DFT results

[HSE06] PtNiSi2 [Pmc2_1]: E_form = -0.67 eV per atom
[HSE06] Mn2CdSi [P4/mmm] (remark: doubtful): E_form = 0.08 eV per atom
[PET-OMat-S (machine-learned potential)] PtAu2Cu [Cmmm]: E_form = -0.04 eV per atom
[r2SCAN+SOC] TaVIn [Imma]: E_form = 0.20 eV per atom
[HSE06] Hf3TaP [Pm-3m]: E_form = -0.08 eV per atom
[r2SCAN] ZrTa3Si2 [Fmm2]: E_form = -0.63 eV per atom
[r2SCAN+SOC] Al2B2AsP3 [Pm]: E_form = -0.32 eV per atom
[r2SCAN+D3(BJ)-ATM] β-vanadia: E_form = -2.45 eV per atom; vs experimental value: V2O5 (orthorhombic, Pmmn): formation enthalpy = -1551 kJ/mol (298 K)
[HSE06] SnGeP2 [I-42d]: E_form = 0.20 eV per atom
[r2SCAN] SrGeN2O8 [C2/m]: E_form = -0.85 eV per atom
[LDA] Ca2CdO3 [P-3m1] (remark: doubtful: it includes the strain energy of another functional's geometry): E_form = -2.63 eV per atom
[r2SCAN+rVV10] NbPt [Pmma]: E_form = -0.69 eV per atom
[LDA] Pb2SnSe3 [P-3m1]: E_form = -0.49 eV per atom
[PET-OMat-S (machine-learned potential)] Ga2Al3P3As2 [Imm2]: E_form = -0.49 eV per atom
[PET-OMat-S (machine-learned potential)] Ce2N2Se [P-3m1]: E_form = -1.71 eV per atom
[vdW-DF] TaGe [P-6m2]: E_form = 0.02 eV per atom